Calculated properties

[HISS] regular Si-Si bond near the interface of SiO2 on Si(001) under 1.5% biaxial tension, 1.5 Å into the Si from interface 1, at a site bonded to 1 O + 3 Si (remark: one site in one model; one charge is only metastable; the same calculation in HSE06 missed its lab check): transition level above valence band of Si (+2/0) = -0.82 eV
[r²SCAN] O vacancy near the interface of HfO2/SiO2 on the (110) surface of Si, 1.6 Å into the amorphous SiO2 from interface 2, the first interface of SiO2 with HfO2, at a site bonded to 2 Si (remark: one site in one model; one charge is only metastable; not converged with the cell's size; the same calculation in HSE06 missed its lab check): transition level above valence band of Si (+2/0) = -1.13 eV, transition level above valence band of Si (+1/0) = -2.43 eV